When PtAl (Pnma) is calculated with PBEsol, the volume is 15.1 Å³/atom.